compound	space group	system	functional	remark	result
CdKO₂Rb	I4mm, tetragonal	-	GGA-PBEsol	-	computed smallest direct gap 1.760 eV
Co₃CrMg₂S₈	R-3m, rhombohedral	neutral Mg vacancy defect, 28-atom cell	r2SCAN+rVV10	not the ground state	computed widest gap near the Fermi level 0.585 eV; computed gap between filled and empty levels 0.000 eV
PbSSeSn	Cm, monoclinic	Te replacing Se (next to 2 Pb and 3 Sn), 1 in 6	SevenNet-0 (machine-learned potential)	doubtful: it includes the strain energy of another functional's geometry	substitution energy 0.40 eV
BaZnAl3	I4mm	neutral Al vacancy (4-fold site), 45-atom cell, from the pure elements	r2SCAN+SOC	-	formation energy 1.41 eV
Ba₃O₉Ta₂Ti	P-3m1, trigonal	neutral Ta vacancy defect, 45-atom cell, from the pure elements	PET-MAD-S 1.6 (machine-learned potential)	-	formation energy 0.14 eV
CrCo5Al4	P4/mmm	-	GGA-PBEsol	-	transverse speed of sound in a polycrystal 3.930 km/s; elastic Debye temperature 581.8 K
Ag₃Au₂Zn₆	C2/m, monoclinic	-	GGA-PBEsol	-	lowest optical phonon at the zone centre (negative if imaginary) 27.87 cm⁻¹
orthorhombic tungsten diphosphide	-	Zr replacing W, 1 in 12	r²SCAN	-	density of states within about 0.4 eV of the Fermi level 0.185 states/eV per atom
molybdenite (moly disulfide)	P6₃/mmc, hexagonal	Ga replacing Mo, 1 in 8	PET-OMat-S (machine-learned potential)	doubtful: it includes the strain energy of another functional's geometry	substitution energy 4.26 eV
Ir₃Pt	P4/mmm, tetragonal	Fe replacing Pt, 1 in 8	BEEF-vdW	-	substitution energy -0.46 eV
Al₂CuPd₆	Fmmm, orthorhombic	-	r2SCAN+D3(BJ)	-	density of states within about 0.2 eV of the Fermi level 0.314 states/eV per atom
InGa2Te2Se	Cm	sheet, 1 layer	PBEsol+D3	-	mean electron effective mass 0.27 electron masses
Cd₂S₃SeZn₂	Amm2, orthorhombic	I replacing S (site 2 of 2), 1 in 12	r2SCAN+D3(BJ)-ATM	-	substitution energy 1.98 eV
InPd₂Zr₃ (110)	P4/mmm, tetragonal	4.4 Å film	MACE-MPA-0 (machine-learned potential)	-	surface energy 1.29 J/m²
Au₃BaO₆Sr₂	C2/m, monoclinic	-	MACE-MPA-0 (machine-learned potential)	-	volume 21.5 Å³ per atom
CaTiN2	Pmmn	-	r²SCAN	-	formation energy -1.65 eV per atom
CSn₃Zr₅	P6₃/mcm, hexagonal	neutral Zr vacancy defect (17-fold site), 36-atom cell, from the pure elements	LDA	doubtful: it includes the strain energy of another functional's geometry	formation energy 4.35 eV
Mg3Y2Au4	-	(10-10) film, about 8 Å thick (on the ordered crystal's own axes), with Pd for the outermost Au	GGA-PBEsol	-	work function 3.25 eV
GePdPt (10-10)	P6₃mc, hexagonal	7.1 Å film	r2SCAN+SOC	-	work function 4.61 eV
BaLaNiBiO6	Cm	-	r²SCAN	-	lattice constant a 9.899 Å; lattice constant b 5.752 Å; lattice constant c 5.828 Å
BGaNP	-	In replacing Ga in a sheet, 1 in 8	optPBE-vdW	-	electron affinity 3.98 eV
Cl₆GeScTl (11-20)	P312, trigonal	10.0 Å film	GGA-PBEsol	-	surface energy 0.18 J/m²
KTe₂Zr	-	(11-20) slab, about 8 Å thick (on the ordered crystal's own axes)	vdW-DF-C09	-	density of states within about 0.2 eV of the Fermi level 0.580 states/eV per atom
Pt2CuAl	P4/mmm	Ga substituting for Cu, 1 in 8	r²SCAN	-	lattice constant a 3.970 Å; lattice constant c 3.514 Å; mean distance from the doped site to its 12 nearest neighbours 2.721 Å; change in volume per atom 0.677 %